First-principles data

According to r2SCAN, LiTl2CoF6 (Fm-3m) has a heat of formation of -2.3 eV/atom.
At the r2SCAN level, La2O2Te (P-3m1) shows a theoretical band gap of 1.5 eV.